Formula & Symmetry & System & Method & Remark & Result \\
\hline
tetragonal Zr$_2$Rh$_2$Ag & P4/mbm & Hf$_{\mathrm{Zr}}$ defect, 1 out of 12 & SG4 & - & electronic DOS in a window of about ±0.4 eV centered on the Fermi energy 0.689 states/eV per atom \\
orthorhombic Al$_5$AsTe$_4$ & Immm & - & GGA-PBEsol & - & electronic DOS in a window of about ±0.4 eV centered on the Fermi energy 0.334 states/eV per atom; arithmetic mean of the Voigt and Reuss shear moduli 30.95 GPa; Hill-averaged Young's modulus 80.04 GPa; highest Gamma-point phonon wavenumber of the calculated cell 257.9 cm-1; VRH Poisson's ratio 0.293; longitudinal wave velocity of the polycrystalline aggregate 4.497 km/s \\
cubic MgZrAuAg & F$\bar{4}$3m & Ta$_{\mathrm{Zr}}$ defect, 1 out of 8 & HSE & - & electronic DOS in a window of about ±0.4 eV centered on the Fermi energy 0.363 states/eV per atom \\
hexagonal V$_4$C$_2$PS & P$\bar{6}$m2 & - & LAK & - & electronic DOS in a window of about ±0.4 eV centered on the Fermi energy 0.564 states/eV per atom \\
Ga3Al4N3As4 & Imm2 & Si substituting for As (site 2 of 4), 25% Si & r2SCAN+SOC & doubtful & electronic DOS in a window of about ±0.4 eV centered on the Fermi energy 0.143 states/eV per atom \\
orthorhombic CaTi$_2$O$_4$ & Cmcm & - & r2SCAN+rVV10 & - & electronic DOS in a window of about ±0.4 eV centered on the Fermi energy 0.409 states/eV per atom \\
SrLa3Zn2 & P4/mmm & - & GGA-PBEsol & - & electronic DOS in a window of about ±0.4 eV centered on the Fermi energy 1.163 states/eV per atom \\
TaCrMo4 & P2/m & - & AM05 & - & electronic DOS in a window of about ±0.4 eV centered on the Fermi energy 0.605 states/eV per atom \\